DFT results

[DFT (r2SCAN)] niobium(II) oxide(310) slab (space group Pm-3m, no. 221): surface energy σ = 1.98 J m⁻²
[DFT (r2SCAN)] stannite Cu2CdGeTe4(001) slab (remark: on (001), next to Cu and Te): r2SCAN activation energy for H2 dissociation from the gas phase = 1.789 eV, H2 dissociation TS energy (r2SCAN) = 1.79 eV, r2SCAN energy of H2 fragments coadsorbed on neighboring sites = 1.68 eV
[DFT (r2SCAN)] manganese rhodium germanide (MnRhGe) (space group Pnma, no. 62), (201) slab: surface energy σ = 1.50 J m⁻²
[RPBE] Cr-Pt compound CrPt2 (space group I4/mmm, no. 139), (001) slab: hydrogen adsorption energy calculated with the RPBE functional = -0.12 eV
[r2SCANh] potassium nickel phosphide (K2NiP2) (space group Cmcm, no. 63): net magnetic moment μ = 0.00 μB per atom
[DFT (r2SCAN)] Ta2Rh5Ge (space group Pbam): E_form = -0.62 eV/atom
[r2SCAN+rVV10] MgIn2Se2S2 (space group R-3m, no. 166): shear elastic modulus = 17 GPa, Young's modulus E = 43 GPa
[DFT (r2SCAN)] Ca-Cu-In compound CaCu2In (space group P6_3/mmc, no. 194): shear elastic modulus = 26 GPa, Young's modulus E = 67 GPa
[DFT (r2SCAN)] RuNb7Si8O32 (space group I-42m, no. 121) (remark: the magnetic order is undecided): net magnetic moment μ = 0.02 μB per atom
[DFT (r2SCAN)] L10 MnGa (space group P4/mmm, no. 123): shear elastic modulus = 67 GPa, Young's modulus E = 165 GPa
[r2SCAN+U+rVV10] Mn7Sb10O18Br8 (space group P-1, no. 2): shear elastic modulus = 13 GPa, Young's modulus E = 35 GPa
[DFT (r2SCAN)] Sc-Pt-Cd compound ScPtCd (space group P-62m, no. 189), (11-21) slab: surface energy σ = 1.09 J m⁻²
[DFT (r2SCAN)] Na-Ag-In compound Na2AgIn2 (space group R-3m, no. 166), (10-11) slab: surface energy σ = 0.34 J m⁻²
[DFT (r2SCAN)] Nb-Mo compound Nb3Mo (space group P4/mmm, no. 123), (103) slab: work function φ = 4.18 eV
[HSE06, as a correction to r2SCAN+rVV10] Zn2AsN3(100) slab (space group Cmc2_1, no. 36): ionisation energy calculated with HSE06 = 6.32 eV, hybrid-functional (HSE06) electron affinity at the most stable facet = 3.29 eV
[DFT (r2SCAN)] Al2Si2O7 (space group C2/m, no. 12): r2SCAN electronic dielectric constant = 2.89